DFT results

Crystal, Symmetry, Case, Functional, Remark, Average DOS within approximately ±0.4 eV of the Fermi level [states/eV per atom]
RhCoZnGa, "F-43m, #216", "Pb incorporated on the Ga sublattice, sublattice concentration 1/8", LDA, -, 0.595
Si7C5Ge2, I-4m2, "Bi substituting for Si (site 4 of 4), 14.3% Bi", r2SCAN+rVV10, doubtful, 0.243
La2Pd3Zn6, "P31m, #157", "neutral Zn self-interstitial, 33-atom supercell", r2SCAN+SOC, -, 0.447
LaZn2GaGe, "P4/nmm, #129", "neutral Ge vacancy, 40-atom supercell", HSE12s, -, 0.223